Calculated properties

We ran PBEsol on zinc silicon nitride [P3m1, #156] (remark: without LO-TO splitting) and found that its highest phonon wavenumber at q = 0 (without LO–TO splitting) is 1001 1/cm.
We ran PBEsol on Ca2ZnMoO6 [I4/m] (remark: without LO-TO splitting) and found that its highest phonon wavenumber at q = 0 (without LO–TO splitting) is 810 1/cm.
When YScIn2N4 [P2/m] is calculated with MACE-MPA-0 (machine-learned potential) (remark: without LO-TO splitting), the highest phonon wavenumber at q = 0 (without LO–TO splitting) is 512 1/cm.
We ran PBEsol on L12 MnNi₃ [Pm3̄m, #221] (remark: without LO-TO splitting) and found that its highest phonon wavenumber at q = 0 (without LO–TO splitting) is 299 1/cm.